Calculated properties

harmonic transition-state theory on rev-vdW-DF2 predicts that the elementary step CH₂NH₂* + * → CH₂* + NH₂* on Mo(111) (remark: this method missed its lab check on barriers) has a log10 of the forward rate constant in s⁻¹ (200 °C) of 5.3, a log10 of the forward rate constant in s⁻¹ (300 °C) of 6.8, a log10 of the forward rate constant in s⁻¹ (400 °C) of 7.9 and a log10 of the backward rate constant in s⁻¹ (300 °C, per site at unit coverages) of -1.5.
harmonic transition-state theory on r2SCAN+rVV10//rev-vdW-DF2 predicts that the reaction Ru(EtCp)(dmpd)* → Ru(cyclo[C(CHCH3)CHCHCHCH])(dmpd)* + H* on Ru(0001) precovered with 5.0 O per nm² (1.59 nm² cell, dmpd: 2,4-dimethylpentadienyl) (remark: the same calculation in rev-vdW-DF2 missed its lab check on clean surfaces' barriers; the barrier may be too high, as the path starts above the reactants' lowest state; may be too fast, as any rise to the separated fragments isn't counted) has a log10 of the forward rate constant in s⁻¹ (200 °C) of 6.1, a log10 of the forward rate constant in s⁻¹ (300 °C) of 7.2 and a log10 of the forward rate constant in s⁻¹ (400 °C) of 8.0.